Simulation summary

Crystal, Symmetry, System, Method, Result
4H-silicon carbide, P6_3mc, "Cl dopant on a C site next to a P dopant on a Si site, 4H polytype, charge +1, spin 1/2, on the hexagonal site of C and the hexagonal site of Si, about Cs symmetry, nucleus: C with 4 Si at 1.86 to 1.89 Å, 4.39 Å from the atom with the most spin, mean of 2 alike", HSE06, isotropic ¹³C hyperfine coupling a 23.8 MHz; axial ¹³C hyperfine coupling b (A∥ = a + 2b) 1.08 MHz; net spin on the atom (in its Voronoi cell) 0.013 electrons; net s spin on the atom (in its PAW sphere) 0.004 electrons; net p spin on the atom (in its PAW sphere) 0.005 electrons
cubic diamond (carbon), -, "substitutional Be dopant next to a substitutional Be dopant, charge +1, spin 1/2, about Cs symmetry, nucleus: C with 3 C at 1.50 to 1.53 Å and 1 Be at 1.86 Å, 2.71 Å from the atom with the most spin, mean of 2 alike", PBEsol on HSE06 geometries, isotropic ¹³C hyperfine coupling a 18.3 MHz; axial ¹³C hyperfine coupling b (A∥ = a + 2b) 8.43 MHz; net spin on the atom (in its Voronoi cell) 0.070 electrons